PBEsol run on Fe-Ni compound Fe3Ni5 in R-3m, (0001) in-plane biaxial strain of -1.6% finished: (0001) out-of-plane strain = 0.808 %
PBEsol run on MnNi5 in P-62m, -0.75% biaxial strain in the (0001) plane finished: (0001) out-of-plane strain = 0.440 %
HSE06 run on Ba3V2O8 in R-3m, +2% biaxial strain in the (0001) plane finished: (0001) out-of-plane strain = -1.296 %
r²SCAN run on Zr2GeC MAX phase, (0001) in-plane biaxial strain of +1.5% finished: (0001) out-of-plane strain = -1.079 %
PBEsol run on Co-Pt compound Co2Pt in P-3m1, (0001) in-plane biaxial strain of +1% finished: (0001) out-of-plane strain = -0.672 %
r²SCAN run on D019 MoIr3, (0001) in-plane biaxial strain of -0.5% finished: (0001) out-of-plane strain = 0.318 %
PBEsol run on wurtzite AlP in P63mc, (0001) in-plane biaxial strain of -1.5% finished: (0001) out-of-plane strain = 0.816 %
HSE06 run on LuAlB2O6 in R-3, (0001) in-plane biaxial strain of +0.8% finished: (0001) out-of-plane strain = -0.709 %
r2SCAN+D3(BJ) run on NbPt4Se8Te2 in P3m1, (0001) in-plane biaxial strain of +2.4% finished: (0001) out-of-plane strain = -4.380 %
r²SCAN run on ZrRh4Ga3 in R-3m, +2% biaxial strain in the (0001) plane finished: (0001) out-of-plane strain = -1.771 %
HSE06 run on ordered Sr0.5Ca0.5O in R-3m, (0001) in-plane biaxial strain of +2% finished: (0001) out-of-plane strain = -1.107 %
HSE06 run on Rb3SbF6 in R3, (0001) in-plane biaxial strain of +2% finished: (0001) out-of-plane strain = -1.722 %
PBEsol run on iron antimonide (Fe2Sb3) in R-3c, (0001) in-plane biaxial strain of -1.5% finished: (0001) out-of-plane strain = 1.705 %
HSE06 run on In2Ga5P6Sb in R3m, (0001) in-plane biaxial strain of +2.25% finished: (0001) out-of-plane strain = -0.948 %
r²SCAN run on Pd-Zn compound Pd2Zn3 in P-3m1, (0001) in-plane biaxial strain of +3% finished: (0001) out-of-plane strain = -1.832 %
PBEsol run on Y-Ni-Mn-Al compound Y3Ni2MnAl3 in P-62m, (0001) in-plane biaxial strain of -2.25% finished: (0001) out-of-plane strain = 3.202 %
HSE06+D3 run on ordered Sb2S0.5Se1.5Te in R3m, (0001) in-plane biaxial strain of -1% finished: (0001) out-of-plane strain = 1.056 %
r2SCAN+rVV10 run on SnGe6Se3Te4 in R3m, -0.75% biaxial strain in the (0001) plane finished: (0001) out-of-plane strain = 0.934 %
r²SCAN run on calcium lanthanum palladium arsenide (CaLaPd2As2) in P-3m1, (0001) in-plane biaxial strain of -1.5% finished: (0001) out-of-plane strain = 1.106 %
r²SCAN run on magnesium lead tin sulfide (MgPb3Sn2S6) in P3m1, (0001) in-plane biaxial strain of -1% finished: (0001) out-of-plane strain = 0.945 %
HSE06+D3 run on In3GaSe4 in R3m, -1% biaxial strain in the (0001) plane finished: (0001) out-of-plane strain = 2.121 %